When InTi$_{3}$Mg$_{2}$ in Amm2 is calculated with revTPSS, the theoretical E$_{gap}$ is 0.00 eV.